Simulation summary

According to HSE06 ΔSCF on r2SCAN geometries, an In atom (with a share of the trapped electrons; neighbours O at 2.14, 2.15, 2.16 and 2.25 Å; nearest metal Zn at 2.55 Å; 2.93 Å from the defect) at interstitial H (charge -1; as a hydroxyl; nearest metals Ga at 2.5 Å, In at 2.7 Å, Ga at 2.7 Å, In at 2.9 Å and Ga at 3.1 Å) in amorphous InGaZnO_x (In/Ga/Zn molar ratio 3/1/1) (remark: not checked against measurements; a learned potential made the glass; it may ionize in a larger cell; metals trap two of the electrons, and in HSE06 such forms are almost never as stable as charge +1; includes a lasting rearrangement of the glass; without the cell's charged background, about 0.2 eV higher per unit of positive charge) has a core-level In 3d binding-energy shift (relative to its element's mean in the defect-free film) of -0.57 eV. At the ωB97M-V/C-PCM//B3LYP-D4 level, water-induced Si–O bond scission in aqueous Si(OSiH3)F2-OSiH3 (a molecular model of SiO2) (no further explicit waters, etchant at 1 mol/L, direct path with no adduct) (remark: this method missed its lab check) shows a Gibbs energy barrier at 25 °C (largest rise from the reactants or any minimum reached first) of 127.1 kJ/mol and a log10 of the Eyring rate per bond in s⁻¹ (25 °C, in pure water) of -9.5. At the rev-vdW-DF2 level, TiBr4 adsorbed on Al-terminated Al3Ti(110) precovered with 17.1 H per nm² (1.4 nm² cell) (remark: this method missed its lab check on clean surfaces; the program warned about an electronic state; the search may have missed a lower arrangement of the layer; it binds differently on the clean surface) shows a change in adsorption energy from the clean surface (positive if weaker) of 0.98 eV. According to DFT-HSE06, a rhenium substitutional on aluminum in ordered Sc0.125Al0.875N in Cm (an ordered alloy, on the 2a site with 4 N neighbours at a mean 1.91 Å) (remark: spin-orbit coupling matters here, and is left out; less sure for a partly filled d or f shell; the host's gap may be too narrow) has a transition level above valence band (0/-1) of 3.97 eV, a transition level below conduction band (0/-1) of 1.38 eV, a transition level above valence band (-1/-2) of 4.66 eV and a transition level below conduction band (-1/-2) of 0.68 eV.